[AM05] LiYGa4 (P-6m2), Hf substituting for Y, 16.7% Hf (remark: doubtful): density of states within about 0.4 eV of the Fermi level = 0.186 states/eV per atom
[PBEsol] TaNbAl6 (C2/m), Ge substituting for Al (next to 8 Al, 2 Nb and 2 Ta), 2.78% Ge: density of states within about 0.4 eV of the Fermi level = 0.197 states/eV per atom
[rSCAN] trigonal ZrTi₂N₃ (P3̄m1, trigonal): density of states within about 0.4 eV of the Fermi level = 0.362 states/eV per atom
[r2SCAN] NbVW2S7Se (Pm) (remark: doubtful): density of states within about 0.4 eV of the Fermi level = 0.437 states/eV per atom
[LDA] orthorhombic HfNbN₂ (Pmma, orthorhombic), neutral Nb monovacancy, simulation box of 32 atoms: density of states within about 0.4 eV of the Fermi level = 0.390 states/eV per atom
[LDA] trigonal Ti₂CN (P3̄m1, trigonal), neutral Ti monovacancy (next to 3 C and 3 N), simulation box of 48 atoms: density of states within about 0.4 eV of the Fermi level = 0.296 states/eV per atom
[r²SCAN+rVV10] trigonal TaMoS₂Te₂ (P3m1, trigonal), As incorporated on the S sublattice (next to 3 Mo), 1 out of 8 (remark: doubtful: the cell may not be fully relaxed): density of states within about 0.4 eV of the Fermi level = 0.487 states/eV per atom
[PBEsol] rhombohedral AgZn (R3̄m, rhombohedral): density of states within about 0.4 eV of the Fermi level = 0.275 states/eV per atom
[PBEsol] orthorhombic Ta₃VO₈ (C222, orthorhombic) (remark: doubtful): density of states within about 0.4 eV of the Fermi level = 0.302 states/eV per atom
[r2SCAN] α′-Ag3In (Pm-3m) (remark: doubtful): density of states within about 0.4 eV of the Fermi level = 0.311 states/eV per atom
[PBE] tetragonal ordered Pt₃Ge₀.₅Sn₀.₅ (P4/mmm, tetragonal): density of states within about 0.4 eV of the Fermi level = 0.390 states/eV per atom
[r2SCAN] trigonal Co₂NiSi₆ (P3̄m1, trigonal), In incorporated on the Si sublattice (next to 1 Co and 3 Ni), 1 out of 24: density of states within about 0.4 eV of the Fermi level = 0.237 states/eV per atom
[LDA] HfTiN2 (P4/mmm): density of states within about 0.4 eV of the Fermi level = 0.396 states/eV per atom, shear modulus (Hill average) = 190.1 GPa, Young's modulus (Hill average) = 471.7 GPa, Poisson's ratio (Hill average) = 0.241, longitudinal speed of sound in a polycrystal = 7.348 km/s, transverse speed of sound in a polycrystal = 4.294 km/s
[PBEsol] AgInTe2 (R-3m), Hg substituting for In, 1 in 7: density of states within about 0.4 eV of the Fermi level = 0.484 states/eV per atom
[rev-vdW-DF2] WMoGeSi3 (P4mm), Zn substituting for Si (next to 4 Ge, 4 Mo, 1 Si and 1 W), under +2% of biaxial strain in the (001) plane, 8.33% Zn: density of states within about 0.4 eV of the Fermi level = 0.270 states/eV per atom
[TPSS] monoclinic W₂As₃ (C2/m, monoclinic), Si incorporated on the As sublattice (site 2 of 3), Si doping level: 16.7%: density of states within about 0.4 eV of the Fermi level = 0.415 states/eV per atom
[optB88-vdW] triclinic ordered Sn₀.₂₅Si₁.₂₅Ge₀.₅C (P1, triclinic), neutral Si self-interstitial, simulation box of 24 atoms: density of states within about 0.4 eV of the Fermi level = 0.133 states/eV per atom
[PBE] monoclinic Al₂Cu (C2/m, monoclinic), neutral C at an interstitial site, simulation box of 36 atoms: density of states within about 0.4 eV of the Fermi level = 0.342 states/eV per atom
[PBE] orthorhombic LaB₄C₂ (Amm2, orthorhombic) (remark: doubtful: the average over energy may be far from the value at the Fermi level itself, and can even change the other way): density of states within about 0.4 eV of the Fermi level = 0.206 states/eV per atom
[r2SCAN] cubic ordered Ta₀.₅Nb₀.₅Mn₂ (F4̄3m, cubic), neutral Nb monovacancy, simulation box of 24 atoms: density of states within about 0.4 eV of the Fermi level = 0.961 states/eV per atom, spin polarisation near the Fermi level = 35.77 %, largest spin moment on one atom = 1.804 μB
[PW91] trigonal TiTaAlC (P3̄m1, trigonal): density of states within about 0.4 eV of the Fermi level = 0.318 states/eV per atom
[PBEsol] tetragonal ordered Al₀.₇₅In₀.₂₅ (I4/mmm, tetragonal), Sn incorporated on the Al sublattice (site 2 of 2), 1 out of 24: density of states within about 0.4 eV of the Fermi level = 0.442 states/eV per atom
[vdW-DF2] trigonal CrPtSe₄ (P3̄m1, trigonal): density of states within about 0.4 eV of the Fermi level = 0.352 states/eV per atom, spin polarisation near the Fermi level = 46.26 %, largest spin moment on one atom = 2.747 μB
[r2SCAN] Nb₂CP MAX phase, neutral antisite P on the C sublattice, simulation box of 32 atoms: density of states within about 0.4 eV of the Fermi level = 0.349 states/eV per atom